Computed values

DD-PBE0 on HSE06 geometries run on 4H-SiC in #186, nearest-neighbor v_C–Si_C pair, 4H polytype, charge +1, spin 1/2, on the quasi-cubic site of C and the quasi-cubic site of C, about C1 symmetry, nucleus: C with 4 Si at 1.86 to 1.90 Å, 3.78 Å from the atom with the most spin finished: isotropic ¹³C hyperfine coupling a = 19.4 MHz, axial ¹³C hyperfine coupling b (A∥ = a + 2b) = 5.14 MHz, net spin on the atom (in its Voronoi cell) = 0.046 electrons
DD-PBE0 on HSE06 geometries run on Si, nearest-neighbor Crᵢ–Ge_Si pair, charge +1, spin 5/2, about C2v symmetry, nucleus: Si with 4 Si at 2.33 to 2.35 Å, 4.82 Å from the atom with the most spin, mean of 2 alike (remark: the isotropic part lacks core polarization) finished: isotropic ²⁹Si hyperfine coupling a = -3.90 MHz, axial ²⁹Si hyperfine coupling b (A∥ = a + 2b) = -0.37 MHz
HSE06 run on AlN, nearest-neighbor v_Al–Zr_Al pair, lowest-energy configuration for each charge state (remark: not checked against measurements) finished: change in formation energy at a hydrostatic volume change of -1.5% (charge -2, Fermi level at the valence band top) = 208 meV, change in formation energy at a hydrostatic volume change of +1.5% (charge -2, Fermi level at the valence band top) = -217 meV, change in formation energy at -2% biaxial strain in the (001) plane (charge -2, Fermi level at the valence band top) = 1213 meV, change in formation energy at +2% biaxial strain in the (001) plane (charge -2, Fermi level at the valence band top) = -1295 meV, change in formation energy at -1% strain under uniaxial stress along [100] in the most favourable orientation (charge -2, Fermi level at the valence band top) = 215 meV, change in formation energy at +1% strain under uniaxial stress along [100] in the most favourable orientation (charge -2, Fermi level at the valence band top) = -255 meV
r²SCAN run on orthorhombic TiSi₂ in #63, off-center O_Si, Si 4c site with nearest-neighbor Si at 2.38 Å (remark: not checked against measurements) finished: formation energy relative to that of O's most stable site (extreme Ti-rich limit, where a native defect costs no energy) = 0.00 eV, formation energy relative to that of O's most stable site (extreme Si-rich limit, where a native defect costs no energy) = 1.17 eV, formation energy relative to that of O's most stable site (chemical potentials midway between their two extremes) = 0.00 eV
optB88-vdW//rev-vdW-DF2 run on SiHI₂ on Si-terminated tetragonal MoSi₂(112) with 12.1 preadsorbed O atoms per nm², surface cell area 1.24 nm² (remark: the same calculation in rev-vdW-DF2 missed its lab check on clean surfaces; the surface itself rearranges; an adsorbed state may be short-lived; the layer has a lower arrangement that the search missed; may include a further rebuilding of the surface) finished: change in adsorption energy from the clean surface (positive if weaker) = 0.46 eV
HSE06 run on zinc blende SiGe, point defect Ni_Si, ordered alloy, total magnetic moment 2 μB for q = 0 and 1 μB for q = -1 (remark: the same atoms are lower as another defect; the spin is unsure; such values missed their lab check) finished: emission width at 0 K (electron capture at charge 0) = 0.05 eV, emission width at 0 K (hole capture at charge -1) = 0.09 eV
PBE0-D3(BJ)//ωB97X-D3(BJ) run on gas-phase formation of SiHCl₂OCH₃ and H₂ from SiH₂Cl₂ and CH₃OH by protonolysis finished: reaction enthalpy at 298 K = -101.6 kJ/mol
r²SCAN+rVV10 run on orthorhombic Pca2_1 HfO₂ doped with Si on 6.25% of the cation sites, with uncompensated vacancies on 3.12% of the O sites, stress-free boundary conditions, one quasirandom Hf₃₀Si₂O₆₂ simulation cell, whole-cell polarization switching that swaps polar and spacer layers (remark: not checked against measurements) finished: switching barrier = 66.4 meV per formula unit, energy of the reversed state relative to the start, with the dopants left in place = 51.4 meV per formula unit, spontaneous polarization (half the charge switched along c) = 42.5 μC/cm²